Q: What does r²SCAN+rVV10 give for amorphous Al51Ca49 oxide (remark: a learned potential made the glass)?
A: The density ρ is 2.934 g/cm3, the Young's modulus E is 87.4 GPa, the average coordination number of the cations is 4.98, the average bond length is 2.129 Å and the per-atom formation energy is -3.27 eV per atom.

Q: What does r²SCAN give for melt-quenched amorphous SiN0.852 (2.725 g/cc) (remark: a learned potential made the glass)?
A: The static relative permittivity is 10.8.

Task: estimate the r²SCAN result for melt-quenched amorphous Ge-Te-Se-Sb (28 at.% Te, 22 at.% Se and 19 at.% Sb, balance Ge) (remark: a learned potential made the glass).
Answer: static relative permittivity 31.5

Task: estimate the r²SCAN+rVV10 result for amorphous Si18Se82 (remark: a learned potential made the glass).
Answer: density ρ 3.733 g/cm3, Young's modulus E 11.0 GPa, CN_avg 2.36, average bond length 2.318 Å and per-atom formation energy -0.180 eV per atom

Task: estimate the r²SCAN with HSE06's shift result for amorphous Ti67Si21Hf12 oxide (remark: a learned potential made the glass).
Answer: calculated Tauc-plot optical bandgap 4.23 eV and index of refraction (n) for 633 nm light 2.142

Task: estimate the r²SCAN result for melt-quenched amorphous hafnium zirconium tantalum oxide (Zr/(Hf+Zr+Ta) = 0.36, Ta/(Hf+Zr+Ta) = 0.27) (remark: a learned potential made the glass).
Answer: static relative permittivity 20.1

Q: What does r²SCAN with HSE06's shift give for melt-quenched amorphous Se-Ge-As (25 at.% Ge and 10 at.% As, balance Se) (remark: a learned potential made the glass; this method failed a lab check: Tauc gap, between like materials)?
A: The calculated Tauc-plot optical bandgap is 1.66 eV.

Q: What does r²SCAN give for a-Fe-Co-B (33 at.% Co and 30 at.% B, balance Fe) (remark: a learned potential made the glass)?
A: The density ρ is 7.588 g/cm3, the CN_avg is 12.0, the average bond length is 2.376 Å and the per-atom formation energy is -0.0350 eV per atom.

Q: What does r²SCAN give for melt-quenched amorphous zinc tin aluminum gallium oxide (Sn/(Zn+Sn+Al+Ga) = 0.29, Al/(Zn+Sn+Al+Ga) = 0.12, Ga/(Zn+Sn+Al+Ga) = 0.1) (remark: a learned potential made the glass)?
A: The static relative permittivity is 13.2.

Task: estimate the r²SCAN+rVV10 result for melt-quenched amorphous Te-Se-Ge (33 at.% Se and 31 at.% Ge, balance Te) (remark: a learned potential made the glass).
Answer: density ρ 4.847 g/cm3, Young's modulus E 19.4 GPa, CN_avg 2.65, average bond length 2.524 Å and per-atom formation energy -0.0678 eV per atom

Task: estimate the r²SCAN with HSE06's shift result for melt-quenched amorphous Te-Sb-Ge (25 at.% Sb and 11 at.% Ge, balance Te) (remark: a learned potential made the glass).
Answer: index of refraction (n) for 1550 nm light 4.910

Task: estimate the r²SCAN result for melt-quenched amorphous AlHfON (21.8 at.% Al, 19.3 at.% Hf, 34.2 at.% O and 24.7 at.% N) (remark: a learned potential made the glass).
Answer: static relative permittivity 16.5

Task: estimate the r²SCAN result for melt-quenched amorphous tantalum zirconium oxide (Zr/(Ta+Zr) = 0.42) (remark: a learned potential made the glass).
Answer: static relative permittivity 21.5

Q: What does r²SCAN with HSE06's shift give for melt-quenched amorphous Se-Ge-Sb-In (23 at.% Ge, 22 at.% Sb and 6 at.% In, balance Se) (remark: a learned potential made the glass)?
A: The index of refraction (n) for 1550 nm light is 3.897.

Q: What does r²SCAN+rVV10 give for melt-quenched amorphous aluminum titanium silicon oxide (Ti/(Al+Ti+Si) = 0.26, Si/(Al+Ti+Si) = 0.07) (remark: a learned potential made the glass)?
A: The density ρ is 3.361 g/cm3, the Young's modulus E is 142 GPa, the average coordination number of the cations is 4.88, the average bond length is 1.843 Å and the per-atom formation energy is -3.21 eV per atom.

Task: estimate the r²SCAN with HSE06's shift result for melt-quenched amorphous indium gallium zinc tin oxide (Ga/(In+Ga+Zn+Sn) = 0.29, Zn/(In+Ga+Zn+Sn) = 0.21, Sn/(In+Ga+Zn+Sn) = 0.17) (remark: a learned potential made the glass).
Answer: index of refraction (n) for 633 nm light 2.037

Task: estimate the r²SCAN result for melt-quenched amorphous aluminum lutetium zirconium oxide (Al0.76Lu0.16Zr0.08O1.54) (remark: a learned potential made the glass).
Answer: static relative permittivity 10.2

Q: What does r²SCAN+rVV10 give for melt-quenched amorphous AlSiZrON (18.7 at.% Al, 13.1 at.% Si, 5.6 at.% Zr, 57 at.% O and 5.6 at.% N) (remark: a learned potential made the glass)?
A: The density ρ is 3.264 g/cm3, the Young's modulus E is 120 GPa, the average coordination number of the cations is 4.52, the average bond length is 1.824 Å and the per-atom formation energy is -2.98 eV per atom.

Q: What does r²SCAN+rVV10 give for melt-quenched amorphous HfAlON (32.1 at.% Hf, 3.6 at.% Al, 54.1 at.% O and 10.3 at.% N) (remark: a learned potential made the glass)?
A: The density ρ is 9.122 g/cm3, the Young's modulus E is 149 GPa, the average coordination number of the cations is 6.00, the average bond length is 2.089 Å and the per-atom formation energy is -3.32 eV per atom.

Task: estimate the r²SCAN with HSE06's shift result for melt-quenched amorphous HfSiON (23.4 at.% Hf, 13.1 at.% Si, 44.4 at.% O and 19 at.% N) (remark: a learned potential made the glass).
Answer: calculated Tauc-plot optical bandgap 4.02 eV and index of refraction (n) for 633 nm light 2.093

Q: What does r²SCAN with HSE06's shift give for amorphous Ge33S67 (remark: a learned potential made the glass)?
A: The index of refraction (n) for 1550 nm light is 2.076.

Q: What does r²SCAN with HSE06's shift give for melt-quenched amorphous SiAlON (23.4 at.% Si, 17.7 at.% Al, 30 at.% O and 28.9 at.% N) (remark: a learned potential made the glass)?
A: The calculated Tauc-plot optical bandgap is 4.84 eV and the index of refraction (n) for 633 nm light is 1.829.

Q: What does r²SCAN+rVV10 give for melt-quenched amorphous hafnium lanthanum oxide (Hf0.82La0.18O1.91) (remark: a learned potential made the glass)?
A: The density ρ is 8.850 g/cm3, the Young's modulus E is 134 GPa, the average coordination number of the cations is 6.54, the average bond length is 2.184 Å and the per-atom formation energy is -3.75 eV per atom.

Task: estimate the r²SCAN result for melt-quenched amorphous Si-S-Te (40 at.% S and 14 at.% Te, balance Si) (remark: a learned potential made the glass).
Answer: static relative permittivity 7.19